First-principles data

With DFT-r2SCAN, we obtain for Mo [Im-3m, cubic] (under uniaxial compression along [110], all other stress components relaxed) a true compressive stress at 11% compression of 31.5 GPa, a true compressive stress at 12% compression of 32.0 GPa, a true compressive stress at 13% compression of 31.4 GPa and a true compressive stress at 14% compression of 28.3 GPa.
With RPBE, we obtain for RuAl [Pm-3m, cubic] (under uniaxial compression along [100], all other stress components relaxed) a true compressive stress at 0.8% compression of 1.70 GPa, a true compressive stress at 2% compression of 4.41 GPa, a true compressive stress at 4% compression of 9.45 GPa, a true compressive stress at 6% compression of 15.5 GPa, a true compressive stress at 8% compression of 22.8 GPa and a true compressive stress at 10% compression of 31.5 GPa.